Within GGA-PBEsol, a neutral Co vacancy in cubic AlNiCoFe (F$\bar{4}$3m, #216) (32-atom cell) (remark: doubtful) is found to have a total spin magnetic moment of the cell of 33.9 μB.

A neutral Mg vacancy (5-fold site) in orthorhombic MnMg$_{3}$N$_{3}$ (Cmcm, #63) (28-atom cell) was studied in BEEF-vdW, where its total spin magnetic moment of the cell equals 2 μB and its max. atomic spin moment m$_{s}$ equals 1.827 μB.

A substitutional Pb impurity at the In site (site 1 of 4) in rhombohedral ordered InSe$_{0.75}$S$_{0.25}$ (R3m, #160) (1 in 16) was studied in r2SCAN+rVV10 (remark: doubtful: the moment doesn't fit the electron count, so bands are partly filled on this k-mesh), where its total spin magnetic moment of the cell equals 0.742 μB and its max. atomic spin moment m$_{s}$ equals 0.112 μB.

A substitutional Ge impurity at the Ga site (site 1 of 6) in rhombohedral Ga$_{6}$InP$_{3}$As$_{4}$ (R3m, #160) (1 in 18) was studied in DFT-LDA (remark: doubtful), where its total spin magnetic moment of the cell equals 0.223 μB and its max. atomic spin moment m$_{s}$ equals 0.040 μB.

Within r2SCAN+rVV10, a neutral O vacancy (next to 2 Mg and 2 Ni) in orthorhombic Ni$_{2}$MgO$_{5}$ (C222$_{1}$, #20) (32-atom cell) is found to have a total spin magnetic moment of the cell of 0.000 μB and a max. atomic spin moment m$_{s}$ of 1.618 μB.

A substitutional Ni impurity at the Cu site in trigonal Cu$_{3}$CsO$_{2}$ (P$\bar{3}$m1, #164) (1 in 18) was studied in r2SCAN+rVV10, where its total spin magnetic moment of the cell equals 1 μB and its max. atomic spin moment m$_{s}$ equals 0.832 μB.

A substitutional S impurity at the Br site in orthorhombic Y$_{3}$O$_{4}$Br (Cmcm, #63) (1 in 4) was studied in r2SCAN+rVV10, where its total spin magnetic moment of the cell equals 1 μB and its max. atomic spin moment m$_{s}$ equals 0.766 μB.

Within r2SCAN meta-GGA, a substitutional Sr impurity at the Na site in tetragonal NaBTiO$_{4}$ (I$\bar{4}$, #82) (1 in 5) is found to have a total spin magnetic moment of the cell of 1 μB and a max. atomic spin moment m$_{s}$ of 0.708 μB.

A neutral Ir-on-Al antisite (site 1 of 2) in ZrTiFe2Ir2Al2 (P-4m2) (32-atom cell) was studied in GGA-PBEsol, where its total spin magnetic moment of the cell equals 1.968 μB and its max. atomic spin moment m$_{s}$ equals 0.539 μB.

Within GGA-PBEsol, a neutral Hg vacancy in orthorhombic Hg$_{2}$RbF$_{5}$ (Immm, #71) (32-atom cell) is found to have a total spin magnetic moment of the cell of 2 μB and a max. atomic spin moment m$_{s}$ of 0.280 μB.

Within AM05, neutral Hg on the Ti site in monoclinic HgTi$_{2}$Br$_{4}$ (C2/m, #12) (28-atom cell) (remark: doubtful: a missing or small moment may come from starting with too little spin, or none) is found to have a total spin magnetic moment of the cell of 0.000 μB and a max. atomic spin moment m$_{s}$ of 0.000 μB.

Within BEEF-vdW, a substitutional La impurity at the Ca site in hexagonal Co$_{5}$Ca (P6/mmm, #191) (1 in 6) (remark: doubtful) is found to have a total spin magnetic moment of the cell of 46.57 μB.

Within r2SCAN meta-GGA, a substitutional Cd impurity at the Sn site in ilmenite zinc metastannate (12.5% Cd) is found to have a total spin magnetic moment of the cell of 2 μB and a max. atomic spin moment m$_{s}$ of 0.247 μB.

C substituting for N (next to 4 In) in In4GaAlN6 (R3) (1 in 12) was studied in r2SCAN meta-GGA, where its total spin magnetic moment of the cell equals 0.997 μB and its max. atomic spin moment m$_{s}$ equals 0.403 μB.

A substitutional Ta impurity at the Y site (site 2 of 2) in hexagonal yttrium indium oxide (P6$_{3}$cm, #185) (1 in 6) was studied in PBEsol+SOC (remark: doubtful), where its total spin magnetic moment of the cell equals 0.244 μB and its max. atomic spin moment m$_{s}$ equals 0.020 μB.

Within r2SCAN+rVV10, a substitutional K impurity at the Ba site in monoclinic barium pyrovanadate (Ba$_{2}$V$_{2}$O$_{7}$) (C2/m, #12) (1 in 6) is found to have a total spin magnetic moment of the cell of 1 μB and a max. atomic spin moment m$_{s}$ of 0.120 μB.

Within GGA-PBEsol, P substituting for S in K2WO3S (P-1) (1 in 4) is found to have a total spin magnetic moment of the cell of 1 μB and a max. atomic spin moment m$_{s}$ of 0.367 μB.

A neutral Li vacancy in Li4Ca3Si2N6 (C2/m) (30-atom cell) was studied in GGA-PBEsol (remark: doubtful), where its total spin magnetic moment of the cell equals 0.399 μB and its max. atomic spin moment m$_{s}$ equals 0.038 μB.

Within GGA-PBEsol, a substitutional Al impurity at the Ge site in cubic Ni$_{7}$Ge (Fm$\bar{3}$m, #225) (1 in 4) (remark: doubtful: two programs disagree under PBEsol) is found to have a total spin magnetic moment of the cell of 9.786 μB.

Within SOGGA, a neutral F vacancy (site 1 of 3) in triclinic AgTiF$_{6}$ (P$\bar{1}$, #2) (32-atom cell) (remark: doubtful: the moment doesn't fit the electron count, so bands are partly filled on this k-mesh) is found to have a total spin magnetic moment of the cell of 1.246 μB and a max. atomic spin moment m$_{s}$ of 0.540 μB.

A substitutional Sb impurity at the Se site in monoclinic HgAg$_{2}$SiS$_{2}$Se$_{2}$ (C2, #5) (1 in 8) was studied in r2SCAN+D3(BJ) (remark: doubtful), where its total spin magnetic moment of the cell equals 0.333 μB and its max. atomic spin moment m$_{s}$ equals 0.080 μB.

Within r2SCAN+D3(BJ)-ATM, a neutral vanadium vacancy in monoclinic V$_{2}$SrO$_{5}$ (P2$_{1}$/m, #11) (32-atom cell) (remark: doubtful: the run may have ended in a false, metastable or unconverged electronic or spin state) is found to have a total spin magnetic moment of the cell of 3 μB and a max. atomic spin moment m$_{s}$ of 0.731 μB.

Pd substituting for Li in LiSb3O8 (P21/c) (1 in 4) was studied in DFT-LDA (remark: doubtful: the moment doesn't fit the electron count, so bands are partly filled on this k-mesh), where its total spin magnetic moment of the cell equals 1.766 μB and its max. atomic spin moment m$_{s}$ equals 1.122 μB.

A substitutional Ga impurity at the Ti site (site 1 of 3) in monoclinic Ti$_{5}$Li$_{4}$O$_{12}$ (C2/c, #15) (1 in 10) was studied in r2SCAN+D3(BJ), where its total spin magnetic moment of the cell equals 1 μB and its max. atomic spin moment m$_{s}$ equals 0.757 μB.

Within r2SCAN meta-GGA, a neutral Zr vacancy (site 2 of 2) in monoclinic TiZrMgO$_{5}$ (Cm, #8) (48-atom cell) is found to have a total spin magnetic moment of the cell of 4 μB and a max. atomic spin moment m$_{s}$ of 0.675 μB.

A neutral Al vacancy (4-fold site) in rhombohedral Al$_{2}$NP (R3m, #160) (52-atom cell) was studied in DFT-LDA (remark: doubtful), where its total spin magnetic moment of the cell equals 0.331 μB and its max. atomic spin moment m$_{s}$ equals 0.138 μB.

Within r2SCAN+rVV10, a substitutional W impurity at the Pb site in altaite (lead(II) telluride) (1 in 16) is found to have a total spin magnetic moment of the cell of 4 μB and a max. atomic spin moment m$_{s}$ of 2.641 μB.

Within GGA-PBEsol, a neutral H interstitial in Ca6ZrSe8 (Fm-3m) (30-atom cell) (remark: doubtful) is found to have a total spin magnetic moment of the cell of 0.444 μB and a max. atomic spin moment m$_{s}$ of 0.114 μB.

Within HSE12s, a substitutional Fe impurity at the Cu site (site 2 of 3) in orthorhombic AlCu$_{4}$Ca$_{2}$Ge$_{3}$ (C222, #21) (1 in 12) (remark: doubtful) is found to have a total spin magnetic moment of the cell of 3.551 μB.

Neutral interstitial O in orthorhombic copper(II) molybdate (CuMoO$_{4}$) (Cmcm, #63) (36-atom cell) was studied in r2SCAN meta-GGA, where its total spin magnetic moment of the cell equals 6 μB and its max. atomic spin moment m$_{s}$ equals 0.712 μB.

Within r2SCAN meta-GGA, a substitutional Al impurity at the Si site in monoclinic SnCdSiO$_{5}$ (C2/c, #15) (1 in 4) is found to have a total spin magnetic moment of the cell of 1 μB and a max. atomic spin moment m$_{s}$ of 0.238 μB.

Within vdW-DF-cx, Ni substituting for Sb (3-fold site) in Sb2AsS2 (C2/m) (1 in 12) is found to have a total spin magnetic moment of the cell of 0.927 μB and a max. atomic spin moment m$_{s}$ of 0.438 μB.